First-principles data

| compound | space group | theory | reflectance (450 nm) [%] | reflectance (550 nm) [%] | reflectance (633 nm) [%] | reflectance (650 nm) [%] |
|---|---|---|---|---|---|---|
| Rh2IrTe6 | No. 12 | r²SCAN | 54 | 52 | 52 | 51 |
| MnNi6Sn | P-6m2 | r²SCAN | 54 | 60 | 67 | 66 |
| Ti3PN2 | No. 194 | r²SCAN | 56 | 67 | 74 | 74 |
| ScCoGa5 | P4/mmm | r²SCAN | 59 | 54 | 51 | 51 |
| Pt3Al | No. 127 | r²SCAN | 64 | 58 | 59 | 59 |
| Pd2InGa5 | Immm | r²SCAN | 70 | 68 | 70 | 71 |
| Ti6AuSb2 | P-62m | r²SCAN | 51 | 49 | 56 | 57 |
| Rh2PtSn4 | No. 12 | r²SCAN | 47 | 54 | 57 | 57 |
| TaHS | No. 164 | r²SCAN+rVV10 | 39 | 37 | 37 | 37 |
| Zn8In | I4/mmm | r²SCAN | 77 | 83 | 97 | 97 |
| TaW | No. 8 | r²SCAN | 51 | 53 | 55 | 55 |
| Sc3ZrO6 | No. 11 | r²SCAN | 8 | 17 | 19 | 20 |
| SrNiIrP2 | I-4m2 | r²SCAN | 32 | 34 | 49 | 51 |
| Sc8PTe3S3 | R-3m | r²SCAN | 31 | 37 | 41 | 41 |
| Y2Pt2Si3 | Cmcm | r²SCAN | 48 | 46 | 48 | 49 |
| SrAu2Ga5 | Immm | r²SCAN | 66 | 68 | 67 | 68 |